Calculated properties

formula; symmetry; case; method; remark; result
WIrCu; P4/nmm; -; HSE06; -; calculated electronic band gap 0.00 eV
Cd6Te5Se; Cm; +2.25% biaxial strain in the (010) plane; PBEsol; -; volume per atom 33.9 Å^3/atom
AlLaAg2; R-3m; -; PBEsol; -; calculated electronic band gap 0.00 eV
cubic Ca1 Cu2 In1; Fm-3m, cubic; -; rSCAN; -; volume per atom 18.3 Å^3/atom
monoclinic Bi1 La1 Rb2 Te4; P2/m, monoclinic; -; HISS; -; calculated electronic band gap 2.30 eV
cubic Ba4 Cu1; Pm-3m, cubic; -; SG4; -; lowest Γ-point phonon frequency excluding acoustic modes (imaginary reported as negative) 38.18 cm⁻¹
LiVPd2; P4/mmm; -; PBEsol; without LO-TO splitting; highest Γ-point phonon frequency 413 cm⁻¹
orthorhombic Mo3 Nb1; Immm, orthorhombic; at 8 GPa; r2SCAN; -; "a-axis length 3.151 Å; length of lattice vector b 4.457 Å; c-axis length 8.926 Å; ρ 10.09 g cm⁻³; mean nearest-neighbour (NN) spacing 2.715 Å; Mo-site bond length averaged over the 8 nearest neighbours 2.727 Å"
hexagonal Cs1 P1 Zn1; P63/mmc, hexagonal; -; PBEsol; -; lowest Γ-point phonon frequency excluding acoustic modes (imaginary reported as negative) 42.31 cm⁻¹
tetragonal Au1 Pt2 Ru1; P4/mmm, tetragonal; -; PET-OMAD-S (machine-learned potential); -; "modulus of rigidity (Hill average) 82.87 GPa; Young's modulus (Voigt–Reuss–Hill average) 222.8 GPa; elastic constant C11 386.9 GPa; elastic constant C12 155.6 GPa; elastic constant C13 188.7 GPa; elastic constant C33 309.3 GPa"
Cd4ZnS2Se3; Imm2; -; r²SCAN+SOC; -; calculated electronic band gap 1.20 eV
tetragonal Au1 Ca1 Zn3; I4mm, tetragonal; -; PET-OMAD-S (machine-learned potential); -; "elastic constant C44 25.25 GPa; ν (Hill average) 0.384; polycrystalline longitudinal sound velocity 3.438 km s⁻¹; v_t (polycrystal) 1.494 km s⁻¹; θ_D^el 189.2 K"